Task: estimate the r²SCAN+rVV10, Reuss's bound at 300 K result for Hg₃Ga₂S₆ (R3).
Answer: bulk modulus (Reuss bound) at 300 K calculated with r²SCAN 40.0 GPa

Q: What does r²SCAN, Reuss's bound at 300 K give for Ti5Te4 (I4/m)?
A: The bulk modulus (Reuss bound) at 300 K calculated with r²SCAN is 62.3 GPa.